{"compound": "monoclinic hafnium oxide", "system": "S_O-W_Hf pair, in its lowest form at each charge", "method": "HSE06", "remark": "the supercell may bias an open shell's anisotropy; its two charges lie on unlike sites or axes; not checked against measurements", "ε(+1/0) − E_VBM at ΔV/V = -1.5% (hydrostatic) [eV]": 3.116, "ε(+1/0) − E_VBM at ΔV/V = +1.5% (hydrostatic) [eV]": 3.433, "(+1/0) charge transition level above the VBM at -2% biaxial strain in the (001) plane [eV]": 3.641, "(+1/0) charge transition level above the VBM at +2% biaxial strain in the (001) plane [eV]": 3.060, "ε(+1/0) − E_VBM under [100] uniaxial stress at -1% strain [eV]": 3.298, "ε(+1/0) − E_VBM under [100] uniaxial stress at +1% strain [eV]": 3.250}
{"compound": "4H-silicon carbide", "system": "Cl_C-Ti_Si pair, in its lowest form at each charge", "method": "HSE06", "remark": "the spin is unsure; not checked against measurements", "ε(+2/+1) − E_VBM at ΔV/V = -1.5% (hydrostatic) [eV]": 2.203, "ε(+2/+1) − E_VBM at ΔV/V = +1.5% (hydrostatic) [eV]": 2.143, "(+2/+1) charge transition level above the VBM at -2% biaxial strain in the (001) plane [eV]": 2.143, "(+2/+1) charge transition level above the VBM at +2% biaxial strain in the (001) plane [eV]": 1.998, "thermodynamic transition level (+2/+1) relative to the valence band maximum, uniaxial stress along [100] giving -1% strain, energetically preferred orientation [eV]": 2.107, "thermodynamic transition level (+2/+1) relative to the valence band maximum, uniaxial stress along [100] giving +1% strain, energetically preferred orientation [eV]": 2.118}
{"compound": "alpha-quartz silica", "space_group": "P3₂21", "system": "Mg_Si-S_O pair, in its lowest form at each charge", "method": "HSE06", "remark": "the supercell may bias an open shell's anisotropy; not checked against measurements", "ε(-1/-2) − E_VBM at ΔV/V = -1.5% (hydrostatic) [eV]": 4.356, "ε(-1/-2) − E_VBM at ΔV/V = +1.5% (hydrostatic) [eV]": 4.294, "(-1/-2) charge transition level above the VBM at -2% biaxial strain in the (001) plane [eV]": 4.385, "(-1/-2) charge transition level above the VBM at +2% biaxial strain in the (001) plane [eV]": 4.238, "thermodynamic transition level (-1/-2) relative to the valence band maximum, uniaxial stress along [100] giving -1% strain, energetically preferred orientation [eV]": 4.356, "thermodynamic transition level (-1/-2) relative to the valence band maximum, uniaxial stress along [100] giving +1% strain, energetically preferred orientation [eV]": 4.297}